Simulation summary

The ligand transfer F* + SiCl(CH3)3 → Cl* + SiF(CH3)3, which hands Cl to a top Li atom (originally bonded to 5 F) on LiF(100) (1.18 nm² cell) was studied in HSE06-D3(BJ)//r²SCAN+rVV10 (remark: not checked against measurements; the product has a lower form), where its energy of reaction between the separated reactants and the separated products equals 1.47 eV and its desorption energy of the product molecule equals 1.30 eV.
Within hybrid DFT (HSE06), N substituting for O near the a-HfO₂/a-In₃GaZn₂O₈ interface (site with 1 Ga, 2 In and 1 Zn neighbors in amorphous In₃GaZn₂O₈, 6.4 Å away from interface 1) (remark: one site in one model; one charge is only metastable; the glass itself may hold the carrier; includes a wider rearrangement of the stack; this method missed its lab check; includes rebonding) is found to have an optical (vertical) transition level ε_opt(+1→+2) with respect to the valence band maximum of amorphous In₃GaZn₂O₈ of 0.49 eV, a Franck-Condon relaxation energy in charge state +2 after the vertical transition from +1 of 1.93 eV and a ΔQ (+2/+1) of 8.7 amu^½ Å.
A surface O atom (bonded to Si, and to Al of the adsorbate; 0.3 Å below the adsorbate-free surface's top heavy atom) beside the adsorbed product of the step O-AlMe(OiPr)* → O-AlHMe* + Me2C=O (earlier: AlMe2(OiPr) monomer binds at O-H and loses Me as CH4) on α-cristobalite SiO₂(101) with 4.9 Q³ silanols/nm² (0.61 nm⁻² coverage) was studied in r²SCAN+rVV10 (remark: the product may have lower forms), where its O-Si bond distance equals 1.59 angstrom and its substrate–adsorbate bond distance d(O–Al) equals 1.74 angstrom.
Within hybrid DFT (HSE06), a Mg substitutional on Hf adjacent to a Mg substitutional on Hf in polar orthorhombic HfO₂ (Pca2₁) (charge -1, spin 1/2, about C1 symmetry, nucleus: Hf with 7 O at 2.04 to 2.50 Å, 3.25 Å from the atom with the most spin) (remark: this charge is never the stable one; the electron may be partly the host's own; the isotropic part lacks core polarization) is found to have a smallest-magnitude principal value of the ¹⁷⁷Hf hyperfine tensor of -1.66 MHz, a ¹⁷⁷Hf principal hyperfine coupling constant (middle by magnitude) of -1.86 MHz and a principal component of A(¹⁷⁷Hf) with the largest absolute value of 4.75 MHz.